DFT results

formula & system & method & remark & E_bind (free H atom reference, >0 = bound), E_F = E_VBM of single-layer WS2 [eV] & energy to remove the bound H as a free atom, with E_F at mid-gap in monolayer WS2 [eV] & energy to remove the bound H as a free atom, with E_F at the CBM of monolayer WS2 [eV] \\
\hline
dangling bond on twofold Hf-coordinated O with H added near the interface between amorphous HfO2 and a WS2 monolayer & within non-crystalline HfO2, 1.2 Å from interface no. 2 & r2SCAN+rVV10 & one site in one model; a lower structure may be missing; not checked against measurements & 4.54 & 3.69 & 2.83 \\